Simulation summary

CaNiFeO(PO$_4$)$_2$ in Pnma was studied in r2SCAN+U, where its electron effective mass along c equals 2.1 m0, its m$_e$* along b equals 3.0 m0 and its conduction-band effective mass along a equals 26 m0.
NiTi$_3$S$_6$ in R$\bar{3}$ was studied in r2SCAN, where its density of states at the Fermi level equals 0.43 per eV per atom.
La$_2$IrSn$_2$ in C2/m was studied in r2SCAN, where its occupation n_5d per La atom equals 2.1, its lanthanum 5d band centre (filled states only, Fermi level at zero) equals -2.03 eV, its occupation n_4f per La atom equals 0.2, its lanthanum 4f band centre (filled states only, Fermi level at zero) equals -1.49 eV, its occupation n_5d per Ir atom equals 8.1 and its iridium 5d band centre (filled states only, Fermi level at zero) equals -2.33 eV.
La$_4$IrTe$_3$ in P2/c was studied in r2SCAN+rVV10, where its bulk resistivity times mean free path along the axis where the product is largest equals 87.2 ×10⁻¹⁶ Ω m² and its spin polarization P of the electric current equals -16 %.
Zn$_{13}$Al$_3$ in Amm2 was studied in r2SCAN, where its unscreened Drude plasma energy equals 8.38 eV, its lowest bare plasma energy over all polarisations equals 6.81 eV, its energy of the lowest plasmon mode equals 12.93 eV, its −ε$_1$/ε$_2$ at 633 nm equals 1.2, its fraction of incident sunlight absorbed by an opaque specimen equals 15 % and its luminous transmittance T$_{lum}$ for a 10 nm thin film equals 8 %.
ordered ZnIn$_{0.5}$Al$_{0.5}$ in R$\bar{3}$m was studied in r2SCAN, where its ε$_2$^inter(0.5 eV) equals 135, its ε$_2$^inter(0.75 eV) equals 74, its ε$_2$^inter(1 eV) equals 33, its ε$_2$^inter(1.25 eV) equals 27, its ε$_2$^inter(1.5 eV) equals 29 and its ε$_2$^inter(2 eV) equals 40.
K3Cu2InF9 in C2/m was studied in HSE06, where its calculated energy gap equals 0.0 eV.
Within r2SCAN, Cu$_3$VTe$_2$Se$_2$ in Cmm2 is found to have an electron effective mass m$_n$* (density of states) of 2.6 m0, a conduction band effective density of states N$_c$ at 300 K of 1.1e+20 per cm³, a spacing of the two lowest CBs of 0.02 eV, an effective hole mass of 0.53 m0, a hole DOS mass m$_{dh}$ of 0.53 m0 and a N$_V$ (300 K) of 9.6e+18 per cm³.
Within r2SCAN+U, V$_3$O$_7$ in C2/c is found to have a mean Bader atomic volume of vanadium of 7.0 Å^3 and a mean Bader atomic volume of oxygen of 14.4 Å^3.
Within r2SCAN+rVV10, Sr$_4$Pd in I4/mmm is found to have a V$_{zz}$(Pd) of 1.23 ×10²¹ V/m², an EFG asymmetry (Pd) of 0.00, an unsigned quadrupole coupling constant (QCC) of Pd of 19.6 MHz and a frequency of the uppermost Pd NQR line of 5.89 MHz.
Within r2SCAN, YCuOS in Pmmn is found to have an E_above_hull of 71 meV atom⁻¹, a cohesion energy of 5.66 eV per atom and a volumetric mass density of 4.86 g/cc.
Within r2SCAN, Ca2RhCu2 in Immm is found to have a d$_{NN}$(Cu–Cu) of 2.47 Å, a shortest Rh–Cu bond length of 2.55 Å and a shortest Ca–Cu bond length of 2.99 Å.
Mg$_2$CrPt$_9$ in P4/mmm was studied in r2SCAN + spin-orbit coupling, where its orbital magnetic moment of chromium with spins along the b axis equals 0.061 μ_B and its orbital contribution to the Cr magnetic moment with spins oriented along the c axis equals 0.048 μ_B.
Within r2SCAN+rVV10 shifted to the HSE06 gap, CsNa$_2$LaCl$_6$ in R3 is found to have a refractive index at 589 nm (E ⊥ c) of 1.65 and a refractive index at 589 nm for light polarized along c of 1.64.
Within r2SCAN, BaAu$_4$Ga in C2/m is found to have a Ba 5d projected DOS at the Fermi level (states/eV per Ba atom) of 0.43, an Au 5d projected DOS at the Fermi level (states/eV per Au atom) of 0.071, a Ga 4s projected DOS at the Fermi level (states/eV per Ga atom) of 0.098 and a Ga 4p projected DOS at the Fermi level (states/eV per Ga atom) of 0.46.
Within r2SCAN+rVV10, Ba$_4$Sn$_2$Bi$_5$ in P2/m is found to have an average partial charge on barium by Bader partitioning of 1.25 e, an average partial charge on tin by Bader partitioning of -0.69 e and an average partial charge on bismuth by Bader partitioning of -0.72 e.